Simulation summary

The point defect Cr_Si in c-elemental silicon (lowest formation energy configuration for each q) was studied in DFT-r2SCAN, where its lowest eigenvalue of the elastic dipole tensor in charge state -1, with the Fermi level at the VBM (positive for lattice expansion) equals -1.3 eV, its middle of the three eigenvalues of the elastic dipole P, charge state q = -1, Fermi level pinned at the VBM, P > 0 for expansion equals -0.5 eV and its highest principal component of the elastic dipole tensor, P_max (charge state -1, Fermi level at the valence band maximum, positive for expansion of the host) equals 7.5 eV.
Within harmonic transition-state theory on rev-vdW-DF2, the reaction CN* → C* + N* on Al/Co-terminated CoAl(110) (remark: this method missed its lab check on barriers) is found to have a 200 °C forward rate constant, log10(k/s⁻¹) of -7.9, a 300 °C forward rate constant, log10(k/s⁻¹) of -4.3, a 400 °C forward rate constant, log10(k/s⁻¹) of -1.8 and a log10 of the reverse rate constant in s⁻¹ at 300 °C, per site at unit coverages of -3.3.
The etch step HF(g) → F (on 1 Ti) + H (on 1 N) (HF splitting its H-F bond, starting over Ti and N) on bare TiN(100) (1.16 nm² cell) was studied in r2SCAN+rVV10 (remark: not checked against measurements), where its reaction energy from the separated reactants to the product equals -1.30 eV.
Al(NMe2)3 adsorbed on bare α-Al2O3(0001) (coverage 0.73 per nm², intact) was studied in RPBE-D3//r2SCAN+rVV10 (remark: not checked against measurements; partly dissociated, with a bond stretched by over 18%; counts from the monomer, though the vapour can be largely dimers), where its adsorption energy E_ads (negative = exothermic) equals -6.06 eV.
Within ωB97X-D3(BJ), the gas-phase addition WOCl4 + BH3 → WH(BH2O)Cl4 (remark: a species has a lower, rearranged form) is found to have a Hirshfeld partial charge on W in the reaction product of 0.61 e and a Hirshfeld partial charge on B in the reaction product of 0.25 e.
Within r2SCAN+rVV10, the reaction H* + H* → H2(g) (recombinative desorption) at neighbouring atoms of two dimers in one row (Ge-H and Ge-H) on otherwise clean Ge(001)-2×1, with one Sn atom as the first atom's partner in its dimer (2.56 nm² cell) (remark: not checked against measurements) is found to have a reaction energy to the separated products of 1.06 eV, a reaction energy with products still adsorbed of 0.99 eV and a desorption energy of the gaseous product of 0.07 eV.
the gas-phase protolysis CuCl + (CH3)3CNH2 → Cu((CH3)3CNH) + HCl was studied in collision-limit rate theory on PW6B95-D3(BJ)//ωB97X-D3(BJ) (remark: the same calculation in ωB97M-V missed its lab check on rates; no saddle was found, and the real rate may be far lower; the pair may be trapped as a complex), where its decadic logarithm of an upper limit on the reaction rate constant in cm³ per molecule per second at 100 °C in the high-pressure limit equals -28.6, its decadic logarithm of an upper limit on the reaction rate constant in cm³ per molecule per second at 200 °C in the high-pressure limit equals -24.6, its decadic logarithm of an upper limit on the reaction rate constant in cm³ per molecule per second at 300 °C in the high-pressure limit equals -21.9 and its decadic logarithm of an upper limit on the reaction rate constant in cm³ per molecule per second at 400 °C in the high-pressure limit equals -20.1.
Within rev-vdW-DF2, CH₃CNHCH₂* → CH₃CNHCH* + H* on Rh(111) is found to have a length of the breaking C-H bond in the transition state of 1.51 Å, an imaginary frequency of the transition state (magnitude, rigid slab) of 765 cm^-1, a net charge on the adsorbate at the saddle point (Bader partitioning) of -0.02 e and an E_ZPE(TS) − E_ZPE(IS) of -0.13 eV.
The point defect As_Hf in monoclinic hafnium dioxide (P2₁/c, #14) (net magnetization 0 μB (q = +1), 1 μB (q = 0)) was studied in HISS (remark: one charge is never the lowest (negative U); the host also self-traps holes; such barriers missed their lab check, and real ones can be far lower), where its classical thermal barrier for hole capture from the 1D configuration-coordinate model, starting charge state 0 equals 0.33 eV and its hole capture barrier from Marcus theory (initial charge state 0) equals 0.10 eV.
the Σ11 (441)/(-2-25)[1-10] asymmetric tilt grain boundary in CsCl-type IrAl was studied in RPBE (remark: not checked against measurements), where its γGB equals 1.258 J/m2.
Within DFT-HSE06, interstitial H near the interface of amorphous HfO2 on amorphous In3GaZn2O8 (1.7 Å into the amorphous HfO2 from interface 1, bonded to 1 O at charge +1, bonded to 1 In + 1 Zn at charge -1) (remark: one site in one model; its depth differs with its charge) is found to have a total spin magnetization in charge state -1 of 0.00 Bohr magnetons, a nearest-neighbour distance of the H atom (H–Zn), q = -1 of 1.747 Å and a partial charge of the hydrogen atom from intrinsic atomic orbitals, charge state -1 of -0.33 e.
Within DFT-r2SCAN, an extra Ga atom in amorphous W2N (relaxed from the largest voids, mean over sites) (remark: a learned potential made the glass) is found to have a Bader charge of Ga at the saddle point of the lowest-barrier hop of 0.40 e, an atomic volume of Ga from Bader analysis, saddle point of the easiest hop of 13.0 Å³, a magnetic moment on Ga at the transition state for the lowest-energy-barrier hop of 0.0 Bohr magnetons and a d_min(Ga–X), X = any atom, at the lowest-energy-barrier saddle point of 2.10 Å.